DFT (r2SCAN) predicts that Ca2LaAl9 (space group R-3m) has a hyperbolic spectral bandwidth Δ(ħω) of 0.00 eV and an average interband dielectric loss factor ε″ over the 800–2500 nm band of 63.
DFT (r2SCAN) predicts that Ag4Al5 (space group Cm) has a hyperbolic spectral bandwidth Δ(ħω) of 0.00 eV and an average interband dielectric loss factor ε″ over the 800–2500 nm band of 64.
DFT (r2SCAN) predicts that Ca2Mg3Zn4 (space group Cmce) has a hyperbolic spectral bandwidth Δ(ħω) of 0.00 eV and an average interband dielectric loss factor ε″ over the 800–2500 nm band of 48.
DFT (r2SCAN) predicts that Ca6RhAg2 (space group P-62m) has a hyperbolic spectral bandwidth Δ(ħω) of 0.00 eV and an average interband dielectric loss factor ε″ over the 800–2500 nm band of 39.
DFT (r2SCAN) gives Ti5ZnAl2 (space group I4/mmm) a hyperbolic spectral bandwidth Δ(ħω) of 0.00 eV and an average interband dielectric loss factor ε″ over the 800–2500 nm band of 49.
DFT (r2SCAN) predicts that Mg3Pd2Cu (space group Cmmm) has a hyperbolic spectral bandwidth Δ(ħω) of 0.00 eV and an average interband dielectric loss factor ε″ over the 800–2500 nm band of 23.
DFT (r2SCAN) predicts that AlGe (space group Cm) has a hyperbolic spectral bandwidth Δ(ħω) of 1.43 eV and an average interband dielectric loss factor ε″ over the 800–2500 nm band of 7.9.
DFT (r2SCAN) gives Mg5Zn6 (space group Cmmm) a hyperbolic spectral bandwidth Δ(ħω) of 0.00 eV and an average interband dielectric loss factor ε″ over the 800–2500 nm band of 46.
DFT (r2SCAN) predicts that LaAlSn2 (space group P4/mmm) has a hyperbolic spectral bandwidth Δ(ħω) of 0.00 eV and an average interband dielectric loss factor ε″ over the 800–2500 nm band of 59.
DFT (r2SCAN) predicts that PdAuZn4 (space group C2/m) has a hyperbolic spectral bandwidth Δ(ħω) of 0.00 eV and an average interband dielectric loss factor ε″ over the 800–2500 nm band of 21.
DFT (r2SCAN) predicts that BaPd2InSb (space group P4/nmm) has a hyperbolic spectral bandwidth Δ(ħω) of 0.00 eV and an average interband dielectric loss factor ε″ over the 800–2500 nm band of 29.
DFT (r2SCAN) predicts that CaSc2Ni2 (space group P4/mbm) has a hyperbolic spectral bandwidth Δ(ħω) of 0.00 eV and an average interband dielectric loss factor ε″ over the 800–2500 nm band of 31.
DFT (r2SCAN) gives TaNb2Au (space group P4mm) a hyperbolic spectral bandwidth Δ(ħω) of 0.00 eV and an average interband dielectric loss factor ε″ over the 800–2500 nm band of 48.
DFT (r2SCAN) predicts that ScAg6Zn8 (space group R-3) has a hyperbolic spectral bandwidth Δ(ħω) of 0.00 eV and an average interband dielectric loss factor ε″ over the 800–2500 nm band of 63.
DFT (r2SCAN) predicts that SrRh6Sn3Si (space group P-6m2) has a hyperbolic spectral bandwidth Δ(ħω) of 0.00 eV and an average interband dielectric loss factor ε″ over the 800–2500 nm band of 37.
r2SCAN+rVV10 gives Ba2RhN (space group P4/mmm) a hyperbolic spectral bandwidth Δ(ħω) of 0.17 eV and an average interband dielectric loss factor ε″ over the 800–2500 nm band of 11.
r2SCAN+rVV10 gives Y6Bi3SbTe2 (space group C2/m) a hyperbolic spectral bandwidth Δ(ħω) of 0.00 eV and an average interband dielectric loss factor ε″ over the 800–2500 nm band of 2.3.
r2SCAN+rVV10 gives ZnAlSb2 (space group I-42d) a hyperbolic spectral bandwidth Δ(ħω) of 0.00 eV and an average interband dielectric loss factor ε″ over the 800–2500 nm band of 11.
DFT (r2SCAN) predicts that HfZr3Cu2 (space group P4/mmm) has a hyperbolic spectral bandwidth Δ(ħω) of 0.00 eV and an average interband dielectric loss factor ε″ over the 800–2500 nm band of 45.
r2SCAN+U predicts that VO2Te (space group C2/m) has a hyperbolic spectral bandwidth Δ(ħω) of 2.22 eV and an average interband dielectric loss factor ε″ over the 800–2500 nm band of 18.
DFT (r2SCAN) predicts that ordered PtIn0.5Ga1.5 (space group Pmc21) has a hyperbolic spectral bandwidth Δ(ħω) of 0.00 eV and an average interband dielectric loss factor ε″ over the 800–2500 nm band of 44.
DFT (r2SCAN) gives Ba2AgIn (space group P4/mmm) a hyperbolic spectral bandwidth Δ(ħω) of 0.00 eV and an average interband dielectric loss factor ε″ over the 800–2500 nm band of 26.
DFT (r2SCAN) gives CuAg2In4 (space group C2/m) a hyperbolic spectral bandwidth Δ(ħω) of 0.00 eV and an average interband dielectric loss factor ε″ over the 800–2500 nm band of 56.
DFT (r2SCAN) predicts that NiZn6 (space group Cmcm) has a hyperbolic spectral bandwidth Δ(ħω) of 0.00 eV and an average interband dielectric loss factor ε″ over the 800–2500 nm band of 47.
r2SCAN+rVV10 gives K3AgTe4 (space group Immm) a hyperbolic spectral bandwidth Δ(ħω) of 2.37 eV and an average interband dielectric loss factor ε″ over the 800–2500 nm band of 0.85.
DFT (r2SCAN) gives LaY4Rh5 (space group P4/mmm) a hyperbolic spectral bandwidth Δ(ħω) of 0.00 eV and an average interband dielectric loss factor ε″ over the 800–2500 nm band of 34.
DFT (r2SCAN) predicts that Hf3RuGa3 (space group Cmcm) has a hyperbolic spectral bandwidth Δ(ħω) of 0.00 eV and an average interband dielectric loss factor ε″ over the 800–2500 nm band of 36.
DFT (r2SCAN) predicts that Mg2Ag9Al4 (space group P-3m1) has a hyperbolic spectral bandwidth Δ(ħω) of 0.00 eV and an average interband dielectric loss factor ε″ over the 800–2500 nm band of 18.
DFT (r2SCAN) gives La5Ir2AgIn2 (space group P4/mbm) a hyperbolic spectral bandwidth Δ(ħω) of 0.00 eV and an average interband dielectric loss factor ε″ over the 800–2500 nm band of 43.
DFT (r2SCAN) predicts that Sc4Mg2Zr (space group Cmmm) has a hyperbolic spectral bandwidth Δ(ħω) of 0.00 eV and an average interband dielectric loss factor ε″ over the 800–2500 nm band of 47.
DFT (r2SCAN) predicts that CaPt4Ge2 (space group P42/mnm) has a hyperbolic spectral bandwidth Δ(ħω) of 0.00 eV and an average interband dielectric loss factor ε″ over the 800–2500 nm band of 32.
DFT (r2SCAN) predicts that Fe2Ge (space group P-62m) has a hyperbolic spectral bandwidth Δ(ħω) of 0.00 eV and an average interband dielectric loss factor ε″ over the 800–2500 nm band of 45.